formula; symmetry; case; method; remark; result
LaRu2BGe2; P4/mmm; -; PET-OMAD-S (machine-learned potential); -; softest optical mode frequency at q = 0 (negative if unstable) -97.22 cm^-1
Co2PdPt5; I4/mmm; -1.2% uniaxial strain along [001]; PBEsol+DMFT; -; "highest long-lived on-site d-electron moment in the paramagnetic (PM) phase 1.742 μ_B; largest instantaneous d-shell moment m_inst 1.968 μ_B; effective mass enhancement 3.885"
Sb2SeY3; C2/m; -; PET-OMat-S (machine-learned potential); -; atomic volume 28 Å³ per atom
CuCdGaS3; Cm; -3% biaxial strain in the (001) plane; PET-OMAD-S (machine-learned potential); without LO-TO splitting; ω_max(Γ) 373 cm^-1